First-principles data

With r2SCANh, we obtain for GeHgK₂O₄ (I4̄, No. 82) a magnetic moment of 0.00 μB per atom. Calculations on CaMnS2 (R-3m) with DFT-r2SCAN yield a density of 3.27 g/cm³, an energy above competing phases of 67 meV/atom and a cohesive energy of 4.53 eV/atom. With r2SCAN+D4, we obtain for C₂Cl₃NS₂ (P1̄, No. 2) a density of 2.10 g/cm³ and an energy above competing phases of 174 meV/atom. Calculations on Be₃GaMn₂ (R3̄m, No. 166) with DFT (LDA) yield a computed band gap of 0.00 eV. Calculations on BaFe₂O₈Si₂ (P3̄, No. 147) with r2SCAN+U yield a computed band gap of 3.52 eV. Calculations on RbTe₂Tl (I4̄, No. 82) with DFT-HSE06 yield a computed least direct gap of 0.80 eV. Calculations on Ge₅O₁₂Pb₂ (R3̄, No. 148) with r2SCAN+rVV10 yield a volume of 14.5 Å³ per atom. Calculations on ZrH3 (R-3c) with the learned potential PET-MAD, at its own relaxed structure and not DFT's yield a volume, as a learned potential alone relaxes it of 7.84 Å³ per atom, a formation energy, as a learned potential alone relaxes it of -0.375 eV per atom and an energy above rivals, as a learned potential alone relaxes it of 164 meV per atom.